First-principles data

r2SCAN predicts that an H atom (neighbours Zn at 1.66 Å (which has 4 O); nearest O at 2.10 and 2.19 Å) at interstitial H (charge 0; as H on metal; nearest metals Zn at 1.7 Å, Ga at 2.2 Å, Ga at 2.7 Å, In at 2.9 Å and Zn at 3.2 Å) in amorphous InGaZnO4 generated with a cooling rate of 3 K/ps (remark: a learned potential made the glass; this form is never the stable one in HSE06) has a net s spin on the atom (in its PAW sphere) of 0.207 electrons. HSE06 on r2SCAN geometries gives a Ga atom (neighbours O at 1.84, 1.86, 1.88 and 1.97 Å; nearest metal Ga at 2.74 Å; 4.12 Å from the defect) at an O vacancy (charge +1; the missing O was bonded to 1 In and 2 Ga; nearest metals Ga at 1.8 Å, In at 2.0 Å, Ga at 2.5 Å, Ga at 3.4 Å and Ga at 3.5 Å) in amorphous In-Ga oxide (In:Ga = 1:5) (remark: a learned potential made the glass) a net s spin on the atom (in its PAW sphere) of 0.007 electrons, a net p spin on the atom (in its PAW sphere) of 0.006 electrons and a net d spin on the atom (in its PAW sphere) of 0.001 electrons. LAK on r2SCAN geometries predicts that a Ga atom (neighbours O at 1.81, 1.84, 1.89, 2.01 and 2.34 Å; nearest metal Zn at 2.86 Å; 4.71 Å from the defect) at an O vacancy (charge +1; the missing O was bonded to 2 Ga and 1 Zn; nearest metals Ga at 1.4 Å, Ga at 1.8 Å, Zn at 2.6 Å, Ga at 3.5 Å and Zn at 3.6 Å) in amorphous GaZnO_x (Ga/Zn = 2/1) (remark: a learned potential made the glass; this form is never the stable one in HSE06) has a net s spin on the atom (in its PAW sphere) of 0.003 electrons, a net p spin on the atom (in its PAW sphere) of 0.004 electrons and a net d spin on the atom (in its PAW sphere) of 0.001 electrons. HSE06 on r2SCAN geometries predicts that an H atom (neighbours Ga at 1.55 Å (which has 3 O); nearest O at 2.71 and 2.76 Å) at an O vacancy holding one H (charge 0; as H on metal; the missing O was bonded to 3 Ga; nearest metals Ga at 1.9 Å, Ga at 1.9 Å, Ga at 2.0 Å, Ga at 3.6 Å and Zn at 3.7 Å) in amorphous Ga-Zn oxide (Ga:Zn = 5:1) (remark: a learned potential made the glass; this form is never the stable one in HSE06) has a net s spin on the atom (in its PAW sphere) of 0.024 electrons. HSE06 on r2SCAN geometries predicts that a Zn atom (neighbours O at 1.78, 1.81 and 2.46 Å; nearest metal Zn at 2.83 Å; 2.32 Å from the defect) at an O vacancy (charge +1; the missing O was bonded to 1 Ga and 2 Zn; nearest metals Ga at 1.7 Å, Zn at 1.9 Å, Zn at 2.3 Å, Zn at 3.3 Å and Zn at 3.6 Å) in amorphous Ga-Zn oxide (Ga:Zn = 1:5) (remark: a learned potential made the glass; the structure isn't a minimum in HSE06; this form is never the stable one in HSE06) has a net s spin on the atom (in its PAW sphere) of -0.003 electrons, a net p spin on the atom (in its PAW sphere) of 0.002 electrons and a net d spin on the atom (in its PAW sphere) of 0.010 electrons. LAK on r2SCAN geometries gives a Zn atom (neighbours O at 1.87, 1.88 and 2.06 Å; nearest metal In at 2.81 Å; 2.02 Å from the defect) at an O vacancy (charge +1; the missing O was bonded to 3 In and 1 Zn; nearest metals In at 2.0 Å, Zn at 2.0 Å, In at 2.4 Å, In at 2.8 Å and Zn at 3.7 Å) in amorphous indium gallium zinc oxide with an atomic ratio of In:Ga:Zn = 1:1:2 (remark: a learned potential made the glass; this form is never the stable one in HSE06) a net s spin on the atom (in its PAW sphere) of 0.021 electrons, a net p spin on the atom (in its PAW sphere) of 0.038 electrons and a net d spin on the atom (in its PAW sphere) of 0.015 electrons. r2SCAN gives an H atom (neighbours Ga at 1.65 Å (which has 5 O), Ga at 1.81 Å (3 O); nearest O at 2.45 and 2.54 Å) at an O vacancy holding one H (charge 0; as H on metal; the missing O was bonded to 3 Ga; nearest metals Ga at 1.7 Å, Ga at 1.8 Å, Ga at 1.9 Å, Ga at 3.3 Å and Ga at 3.3 Å) in amorphous Ga2O3 (remark: a learned potential made the glass; this form is never the stable one in HSE06) a net s spin on the atom (in its PAW sphere) of 0.026 electrons. LAK on r2SCAN geometries gives a Zn atom (neighbours O at 1.92, 1.94 and 2.05 Å; nearest metal Ga at 2.70 Å; 2.34 Å from the defect) at an O vacancy (charge +1; the missing O was bonded to 1 In, 1 Ga and 1 Zn; nearest metals In at 2.3 Å, Zn at 2.3 Å, Ga at 2.6 Å, Zn at 3.2 Å and Ga at 3.6 Å) in amorphous indium gallium zinc oxide with an atomic ratio of In:Ga:Zn = 1:3:2 (remark: a learned potential made the glass; it may ionize in a larger cell; this form is never the stable one in HSE06) a net s spin on the atom (in its PAW sphere) of 0.042 electrons, a net p spin on the atom (in its PAW sphere) of 0.032 electrons and a net d spin on the atom (in its PAW sphere) of 0.004 electrons.